DFT results

r2SCAN+rVV10 gives the reaction Mg(C5H5)2(g) + H* → MgC5H5* + C5H6(g) (exchange with a surface group; the molecule's C atom bonds to the surface group's H atom, and the rest of the molecule stays on the surface) at a surface N adatom on 2×2-reconstructed InN(0001) surface with N adatoms and H coverage (1.30 nm² supercell) (remark: not checked against measurements) a binding energy before reaction (negative if bound) of -1.20 eV, an energy of reaction between isolated reactants and isolated products of 0.75 eV, an energy change from separated reactants to products still adsorbed on the surface of 0.01 eV and a desorption energy of the gas-phase product of 0.74 eV.
RPBE//r2SCAN+rVV10 gives the etch step F2(g) → F (on a further H) + F (on a further N), with the surface's N-H parted, which frees HF (the first reaction of F2 near the Si-N back bond of (*N)3SiF) on amorphous Si3N4 surface with 4.3 F/nm² and 4.3 NH/nm² (at a site with one N that starts bonded to Si at 1.74, Si at 1.77 and Si at 1.79 Å, 1.16 nm² cell) (remark: not checked against measurements; one patch of a glass that a learned potential made; one site of one small amorphous model; the surface is metastable, as it has a lower form) a binding energy of the reactant to the surface (negative if bound) of -0.01 eV.